DFT results

crystal & symmetry & method & remark & high-frequency dielectric constant & lattice contribution to the static dielectric constant & real part of the refractive index & birefringence Δn & reflectivity below the band gap & electronic polarizability α$_e$ [Å³ per formula unit] \\
\hline
Cs$_2$Li$_3$I$_5$ & C2/m & r²SCAN and r²SCAN+rVV10 & - & 3.16 & 5.50 & 1.78 & 0.015 & 0.078 & 37.9 \\
vacancy-ordered double perovskite Rb2SnBr6 & Fm-3m & r²SCAN and r²SCAN+rVV10 & has imaginary modes & 3.36 & 3.48 & 1.83 & 0.000 & 0.086 & 31.2 \\